Simulation summary

vapor-phase oxidative addition (OA) step Rh(CH2CHCH2)(CO) + H2O → RhH(CH2CHCH2)(OH)(CO) | PW6B95-D3(BJ)//ωB97X-D3(BJ) (remark: the same calculation in ωB97M-V missed its lab check on activation energies) | activation enthalpy at 298 K (from separated reactants, singlet path): 54.3 kJ/mol
Al3Sc thermal ALD on Al/Sc-terminated Al3Sc(111) using sequential ScCl3, Al(N(CH3)2)3 and H2 pulses, doses: 10 Pa for 2 s then 100 Pa for 10 s then 100 Pa for 10 s, with 5 s purges | a mean-field microkinetic model on rev-vdW-DF2 (worse than guessing on published processes) (remark: this model missed its lab check; saturation is unsure, as dense layers rebuild the surface; no growth of Al3Sc, with solid ScN favoured; that may be false, as this functional puts deposition too far uphill; not yet steady; growth may be false, as a reactant would probably just condense) | net Al growth per cycle (100 °C): 0.00 atoms/nm² | net Sc growth per cycle (100 °C): 0.00 atoms/nm²
Si-N hydrolysis step in acidic wet etching of SiCN (modeled by the Si(NH2)3-NHSi(CH3)3 cluster) with aqueous H3O⁺, 3 additional explicit waters, etchant concentration 1 mol/L, associative mechanism, alternative to the lowest-energy path located | r2SCAN-D4/SMD//B3LYP-D4 (remark: this method missed its lab check; the vibrations don't confirm a saddle; ωB97M-V's Si-N barriers are far below those from measured etch rates) | Gibbs energy barrier at 25 °C (largest rise from the reactants or any minimum reached first): 22.7 kJ/mol
RuCl2(CO)3 adsorption on Ru/Si-terminated CsCl-type RuSi(110) | detailed balance with unit sticking on optB88-vdW//rev-vdW-DF2 (remark: the same calculation in rev-vdW-DF2 missed its lab check on binding energies) | log10 of the desorption rate constant in s⁻¹ (200 °C): -14.1 | log10 of the desorption rate constant in s⁻¹ (300 °C): -8.4 | log10 of the desorption rate constant in s⁻¹ (400 °C): -4.5
a-Al2O3 (7.2 OH/nm²), tetrakis(tert-butoxo)hafnium adsorbed, simulation cell cross-section 2.22 nm² | rev-vdW-DF2//r2SCAN+rVV10 (remark: not checked against measurements; includes a surface proton's move; one patch of a glass that a learned potential made; the slab has a lower form) | molecular adsorption energy (negative if bound): -1.75 eV
RuF(ads) on O-precovered Ru(0001) with an O areal density of 3.9 × 10^14 cm⁻², cell cross-section 1.02 nm^2 | rev-vdW-DF2 (remark: this method missed its lab check on clean surfaces) | formation energy (against Ru(s), HF(g) and H2(g)): 0.94 eV | change in adsorption energy from the clean surface (positive if weaker): 0.69 eV
InGaZnO4 (indium gallium zinc oxide) [P2/m, no. 10], tin–nitrogen complex (SnGa–NO), Ga and Zn ordered in rows, charge +1, spin 1/2, on the O site with 2 Ga and 2 Zn at a mean 2.03 Å, about C1 symmetry, nucleus: In with 6 O at 2.13 to 2.25 Å, 3.31 Å from the atom with the most spin | DD-PBE0 on HSE06 geometries (remark: the isotropic part lacks core polarization) | isotropic ¹¹⁵In hyperfine coupling a: -19.6 MHz | axial ¹¹⁵In hyperfine coupling b (A∥ = a + 2b): -0.28 MHz
monoclinic HfO2(010) sandwiched between TiN(001) electrodes with an excess of 3.7 O atoms/nm², O atom (bonded to 1 Mg at 1.96 Å and 2 Hf at 1.96 to 2.06 Å; bonded to the added Mg; 4.2 Å into the monoclinic HfO2(010) from the electrode's outer plane) at Mg on Hf's site (3.2 Å into the monoclinic HfO2(010) from the electrode's outer plane) in a stack | PBEsol ΔSCF on r2SCAN geometries (remark: atoms' shifts narrowly missed their lab check; one small model of the interface) | core-level O 1s binding-energy shift (relative to the same atom without the defect): -0.45 eV | initial-state part of the O 1s shift (relative to the same atom without the defect): -0.57 eV | final-state (screening) part of the O 1s shift (relative to the same atom without the defect): 0.12 eV